Q: What does r2SCAN+SOC give for the (010) facet of TaW3Mo4 (Immm) (11.2 Å thick film)?
A: The calculated energy band gap is 0.0 eV.

When Ag3Sn (Pmmn) is measured, the band gap is 0 eV (a metal, no gap).
Q: What does LDA give for Ag3Sn (P63/mmc)?
A: The calculated energy band gap is 0.0 eV.

Q: What does r2SCAN give for a (10-11)-oriented slab of PtAg2 (around 11 Å thick, {511} surface in the parent cubic setting, substitutional Pd on the outermost Ag sites)?
A: The calculated energy band gap is 0.0 eV.

Q: What does PBE0 give for FrLi3S2 (P-3m1)?
A: The calculated energy band gap is 4.2 eV.

Q: What does HSE03 give for Ga2AlAs3 (C2)?
A: The calculated energy band gap is 1.6 eV.

Task: estimate the HSE06 result for the (001) facet of ZrVGe (I4/mmm) (14.4 Å thick film).
Answer: calculated energy band gap 0.0 eV

Q: What does HSE03 give for CoGa2Al6 (P-62m)?
A: The calculated energy band gap is 0.0 eV.

Q: What does r2SCAN+SOC give for YSc4 (I4/mmm)?
A: The calculated energy band gap is 0.0 eV.

Task: estimate the HSE12 result for LaAg2Sn (P63/mmc).
Answer: calculated energy band gap 0.0 eV

Q: What does HISS give for the (010) facet of Cd3SSe2 (Cc) (12.7 Å thick film)?
A: The calculated energy band gap is 2.5 eV.

Task: estimate the r2SCAN+SOC result for the (10-10) facet of Nb2Ru (P-3m1) (7.8 Å thick film).
Answer: calculated energy band gap 0.0 eV

Q: What does HSE06 give for a (010) film of In5P2Sb3 (about 9 Å thick (on the ordered crystal's own axes), with Al for the outermost In)?
A: The calculated energy band gap is 0.0 eV.

Task: estimate the BEEF-vdW result for the (10-10) facet of Na3Ba3AsSb2 (P-62m) (21.6 Å thick film).
Answer: calculated energy band gap 0.4 eV

Task: estimate the r2SCAN+rVV10 result for the (10-10) facet of MgScCu2 (P63/mmc) (3.8 Å thick film).
Answer: calculated energy band gap 0.0 eV

When Sb2S3 (antimonite, Pnma) is measured, the band gap is 1.7 eV.
Task: estimate the HSE06+D3(BJ) result for Sb2S3 (P21/m).
Answer: calculated energy band gap 1.5 eV

Task: estimate the HSE06 result for Y5Ru4Ni (P4/mmm).
Answer: calculated energy band gap 0.0 eV